First-principles data

Crystal; Space group; System; Functional; Lowest barrier to long-range interstitial Cu migration from a machine-learned interatomic potential [eV]
NiSnO₃ (nickel stannate); #161; ion: Cu, by: interstitial, directions: 1; a learned potential (on structures that it relaxed and DFT didn't); 1.26
Ni5Cr2O8; P-3; ion: Cu, by: interstitial, directions: 1; a learned potential (on structures that it relaxed and DFT didn't); 3.24
BeCo₂O₄; #62; ion: Cu, by: interstitial, directions: 1; a learned potential (on structures that it relaxed and DFT didn't); 1.35
BeIr₂O₄; #62; ion: Cu, by: interstitial, directions: 1; a learned potential (on structures that it relaxed and DFT didn't); 1.48
LuAP perovskite; -; ion: Cu, by: interstitial, directions: 1; a learned potential (on structures that it relaxed and DFT didn't); 0.53
Mg₁₀Ni₅Sc₄O₂₁; #12; ion: Cu, by: interstitial, directions: 1; a learned potential (on structures that it relaxed and DFT didn't); 3.80
Ca₂BiScO₆; #14; ion: Cu, by: interstitial, directions: 1; a learned potential (on structures that it relaxed and DFT didn't); 0.56
CdTiO₃ (cadmium titanate); #194; ion: Cu, by: interstitial, directions: 1; a learned potential (on structures that it relaxed and DFT didn't); 1.32
Sc₈C₃O₆; #162; ion: Cu, by: interstitial, directions: 1; a learned potential (on structures that it relaxed and DFT didn't); 4.06
MgAl₂SnN₄; #114; ion: Cu, by: interstitial, directions: 1; a learned potential (on structures that it relaxed and DFT didn't); 2.08
pseudobrookite Ga₂TiO₅; -; ion: Cu, by: interstitial, directions: 1; a learned potential (on structures that it relaxed and DFT didn't); 0.98
spessartine (Mn₃Al₂Si₃O₁₂); -; ion: Cu, by: interstitial, directions: 1; a learned potential (on structures that it relaxed and DFT didn't); 1.00